DFT results

crystal & space group & case & method & remark & result \\
\hline
MoP & P-6m2 & free-standing 3.98 nm thick (0001) film, 25 atomic layers, both faces Mo-terminated, 300 K, current along [1-100] & r2SCAN meta-GGA & not checked against measurements & ballistic conductance divided by width (Gb/W) 29.1 G₀/nm; Sharvin conductance per unit area 0.567 ×10¹⁵ S/m²; ballistic conductance per unit area relative to bulk 0.955; conductivity normalised by its bulk value at the same constant τ 0.732 \\
NbAs & I41md & freestanding 1.77 nm (001) film, 12-atomic-layer asymmetric slab, ordered H adsorption on the Nb-terminated top side at 8.3 × 10¹⁴ atoms/cm², 300 K, conduction along the high-conductance in-plane <100> axis & PBEsol + non-self-consistent spin-orbit coupling on rescaled r²SCAN geometries & not checked against measurements; functionals differ widely on its moments & Sharvin conductance per width GSh/W at a Fermi-level offset of -0.2 eV 9.97 G₀/nm; Sharvin conductance per width GSh/W at a Fermi-level offset of -0.1 eV 10.0 G₀/nm; Sharvin conductance per width GSh/W at a Fermi-level offset of +0.1 eV 5.43 G₀/nm; Sharvin conductance per width GSh/W at a Fermi-level offset of +0.2 eV 3.61 G₀/nm \\
Mo2N & I41/amd & freestanding 0.64 nm (100) film, 3-monolayer film, J ∥ [010], 300 K & PBEsol + non-self-consistent spin-orbit coupling on rescaled r²SCAN geometries & not checked against measurements & Sharvin conductance per width GSh/W at a Fermi-level offset of -0.2 eV 5.08 G₀/nm; Sharvin conductance per width GSh/W at a Fermi-level offset of -0.1 eV 5.36 G₀/nm; Sharvin conductance per width GSh/W at a Fermi-level offset of +0.1 eV 3.89 G₀/nm; Sharvin conductance per width GSh/W at a Fermi-level offset of +0.2 eV 5.57 G₀/nm \\
Al3Sc & Pm-3m & freestanding 3.07 nm (111) film, 13 atomic layers thick, top surface covered by an ordered nitrogen overlayer at 3.5 atoms nm⁻², T = 300 K, current ∥ [10-1] & r2SCAN meta-GGA & not checked against measurements & Sharvin conductance per width GSh/W at a Fermi-level offset of -0.2 eV 14.0 G₀/nm; Sharvin conductance per width GSh/W at a Fermi-level offset of -0.1 eV 13.9 G₀/nm; Sharvin conductance per width GSh/W at a Fermi-level offset of +0.1 eV 14.0 G₀/nm; Sharvin conductance per width GSh/W at a Fermi-level offset of +0.2 eV 13.5 G₀/nm \\
Rh & Fm-3m & freestanding 0.66 nm (111) film, 3-monolayer film, J ∥ [10-1], 300 K & PBEsol + non-self-consistent spin-orbit coupling on rescaled r²SCAN geometries & not checked against measurements & ballistic conductance divided by width (Gb/W) 17.5 G₀/nm; Sharvin conductance per unit area 2.07 ×10¹⁵ S/m²; ballistic conductance per unit area relative to bulk 0.906; conductivity normalised by its bulk value at the same constant τ 0.674 \\
RuAl & Pm-3m & freestanding 0.84 nm (110) film, 4-monolayer film, J ∥ [001], 300 K & PBEsol + non-self-consistent spin-orbit coupling on rescaled r²SCAN geometries & not checked against measurements; functionals differ widely on its moments & ballistic conductance divided by width (Gb/W) 12.0 G₀/nm; Sharvin conductance per unit area 1.11 ×10¹⁵ S/m²; ballistic conductance per unit area relative to bulk 0.877; conductivity normalised by its bulk value at the same constant τ 0.675 \\
CoAl & Pm-3m & freestanding 0.8 nm (110) film, 4 atomic layers thick, top surface covered by an ordered hydrogen overlayer at 8.9 atoms nm⁻², T = 300 K, current ∥ [1-10] & RPBE on rescaled PBEsol geometries & not checked against measurements & Sharvin conductance per width GSh/W at a Fermi-level offset of -0.2 eV 6.41 G₀/nm; Sharvin conductance per width GSh/W at a Fermi-level offset of -0.1 eV 5.75 G₀/nm; Sharvin conductance per width GSh/W at a Fermi-level offset of +0.1 eV 4.76 G₀/nm; Sharvin conductance per width GSh/W at a Fermi-level offset of +0.2 eV 4.78 G₀/nm \\
Al & Fm-3m & freestanding 0.69 nm (111) film, 3 atomic layers thick, top surface covered by an ordered fluorine overlayer at 7.3 atoms nm⁻², T = 300 K, current ∥ [10-1] & PBEsol on rescaled r²SCAN geometries & not checked against measurements; partly reconstructed from the ideal cut & ballistic conductance divided by width (Gb/W) 13.9 G₀/nm; Sharvin conductance per unit area 1.54 ×10¹⁵ S/m²; ballistic conductance per unit area relative to bulk 1.06; conductivity normalised by its bulk value at the same constant τ 0.929; ballistic conductance normalised by that of the bare film for the same transport direction 1.25 \\
Cu & Fm-3m & freestanding 2.27 nm (111) film, 11-monolayer film, J ∥ [1-21], 300 K & r2SCAN meta-GGA & not checked against measurements & Sharvin conductance per width GSh/W at a Fermi-level offset of -0.2 eV 31.5 G₀/nm; Sharvin conductance per width GSh/W at a Fermi-level offset of -0.1 eV 31.9 G₀/nm; Sharvin conductance per width GSh/W at a Fermi-level offset of +0.1 eV 32.5 G₀/nm; Sharvin conductance per width GSh/W at a Fermi-level offset of +0.2 eV 32.3 G₀/nm \\
TaN & P-6m2 & free-standing 1.01 nm thick (0001) film, 7 atomic layers, both faces Ta-terminated, 300 K, current along [1-100] & r2SCAN meta-GGA & not checked against measurements; magnetic here, unlike the bulk, perhaps spuriously; functionals differ widely on its moments; another spin state competes & ballistic conductance divided by width (Gb/W) 6.32 G₀/nm; Sharvin conductance per unit area 0.485 ×10¹⁵ S/m²; ballistic conductance per unit area relative to bulk 13.5; conductivity normalised by its bulk value at the same constant τ 13.5; ratio of majority-spin to total ballistic conductance 19 % \\
Os & P63/mmc & freestanding 1.08 nm (0001) film, 5-monolayer film, J ∥ [1-100], 300 K & RPBE on rescaled r²SCAN geometries & not checked against measurements & Sharvin conductance per width GSh/W at a Fermi-level offset of -0.2 eV 19.4 G₀/nm; Sharvin conductance per width GSh/W at a Fermi-level offset of -0.1 eV 20.2 G₀/nm; Sharvin conductance per width GSh/W at a Fermi-level offset of +0.1 eV 21.9 G₀/nm; Sharvin conductance per width GSh/W at a Fermi-level offset of +0.2 eV 21.8 G₀/nm \\
PtAl & P213 & free-standing 2.93 nm thick (100) film, 24 atomic layers, both faces Al/Pt-terminated and cut 0.92 Å above the next Al/Pt layer, 300 K, current along the more conductive in-plane <100> axis & r2SCAN meta-GGA & not checked against measurements & Sharvin conductance per width GSh/W at a Fermi-level offset of -0.2 eV 10.5 G₀/nm; Sharvin conductance per width GSh/W at a Fermi-level offset of -0.1 eV 7.69 G₀/nm; Sharvin conductance per width GSh/W at a Fermi-level offset of +0.1 eV 7.14 G₀/nm; Sharvin conductance per width GSh/W at a Fermi-level offset of +0.2 eV 7.75 G₀/nm \\